DFT results

With RPBE//rev-vdW-DF2, we obtain for the reaction Hf(N(CH3)2)2Cp(NH)* + H* → Hf(N(CH3)2)Cp(NH)* + HN(CH3)2* on Hf/N-terminated HfN(100) (remark: this method puts whole depositions too far uphill) a reaction energy (each species adsorbed separately) of 0.00 eV.
Calculations on the reaction Si-O + HCl → Si-Cl + H-O of one molecule with one Si-O bond in amorphous MgSiO3 (at one 1.55 Å bond picked for a low transition state, with the attacked Si bonded to 4 O, and the leaving O to 1 Si and 1 Mg at an angle of 151° to the bond) with rev-vdW-DF2 on r2SCAN+rVV10 geometries (remark: the same calculation in r2SCAN+rVV10 missed its lab check on reaction energies; a learned potential made the glass; other bonds change too; the search is unsure in glasses with a metal; the molecule falls apart with no barrier; the attacked bond doesn't fully break) yield a reaction energy (from the free gas and the empty glass, negative if favourable) of 0.47 eV.
Calculations on the reaction Si2H5* + H* → SiH2* + SiH4(g) (elimination from an adsorbed fragment; the group's SiH3 leaves with the other site's H, and its Si atom bonds to that site) at neighbouring atoms of two dimers in one row (Ge-Si2H5 and Ge-H) on hydrogen-passivated (2×1) reconstruction of the germanium (001) surface, outside the reaction site (periodic surface cell, 2.56 nm²) with r2SCAN+rVV10 (remark: not checked against measurements) yield a reaction energy (to the separated products) of 1.08 eV, a reaction energy (to the adsorbed products, before desorption) of 0.89 eV and a desorption energy of the gaseous product of 0.20 eV.
With r2SCAN+rVV10//rev-vdW-DF2, we obtain for the reaction Al(C2H5)3Cl* → Al(C2H5)3* + Cl* on Al/Cu-terminated η2-CuAl(001) (axes b < c < a) (remark: this method puts whole depositions too far uphill) a reaction energy (each species adsorbed separately) of -0.23 eV.
With r2SCAN+rVV10, we obtain for the reaction La-O + HBr → La-Br + H-O of one molecule with one La-O bond in amorphous phase of La₂O₃ (lowest among the bonds of this kind examined) (remark: this method missed its lab check on reaction energies; a learned potential made the glass; the search is unsure in glasses with a metal; the attacked bond doesn't fully break) a reaction energy (from the free gas and the empty glass, negative if favourable) of -2.87 eV.
Calculations on the reaction CH2CCH(CH2)O* → CH2CH(O)CCH* + H* on Ir(100) with r2SCAN+rVV10//rev-vdW-DF2 (remark: not checked against measurements) yield a reaction energy (each species adsorbed separately) of -0.52 eV.
Calculations on the ligand transfer F* + TiCl4 → Cl* + TiFCl3, which hands Cl to a top Ga atom (originally bonded to 5 F) on GaF₃(011̄2), fivefold site (2.01 nm^2 surface supercell) with rev-vdW-DF2//r2SCAN+rVV10 (remark: not checked against measurements; the ligand ends on another atom) yield a reaction energy (from the most strongly bound state found to the separated products) of 1.23 eV.
With optB88-vdW//rev-vdW-DF2, we obtain for the reaction tmm* → CH2C(CH)CH2* + H* on Al-terminated Ni2Al3(10-11) (tmm: trimethylenemethane) (remark: not checked against measurements) a reaction energy (each species adsorbed separately) of 0.28 eV.
With rev-vdW-DF2, we obtain for the elementary step NH₂(ads) + O(ads) → NH(ads) + OH(ads) on D023-ZrAl₃(110) (Al termination) (remark: not checked against measurements) a reaction energy (each species adsorbed separately) of 0.64 eV.
With optB88-vdW//rev-vdW-DF2, we obtain for the reaction H2* → 2 H* on Si-terminated MnP-type RhSi(011) (axes b < a < c) precovered with 15.2 H per nm² (cell cross-section 1.58 nm^2) (remark: not checked against measurements) a reaction energy (each species adsorbed separately) of 0.32 eV.
With r2SCAN+rVV10, we obtain for the ligand transfer F* + Al(CH3)3 → CH3* + AlF(CH3)2, which hands CH3 to a top Al atom (originally bonded to 3 O and 3 F; already with 2 CH3 in place of as many F) on fluorinated α-Al₂O₃ (0001) surface with an F coverage of 15.3 nm⁻² (1.37 nm^2 surface supercell) (remark: not checked against measurements; a surface atom is also pulled from its site; other bonds change too) a reaction energy (from the separated reactants to the separated products) of 1.70 eV, a reaction energy (from the separated reactants to the adsorbed products, before desorption) of 0.50 eV and a desorption energy of the gaseous product of 1.21 eV.
Calculations on the reaction Rh(cyclo[CH2CHCHCHCHCH])(EtCp)* → Rh(EtCp)* + cyclo[CH2CHCHCHCHCH]* on Rh(100) with RPBE//rev-vdW-DF2 (remark: this method puts whole depositions too far uphill; an adsorbate's ring lies on the surface, and has nearly left its metal) yield a reaction energy (each species adsorbed separately) of -0.71 eV.